Calculated properties

Formula	Space group	Theory	K_0 [GPa]
trigonal CoPt2Ni3	P3m1, trigonal	DFT (PBEsol)	244
cubic NaSrAs	F-43m, cubic	SOGGA	32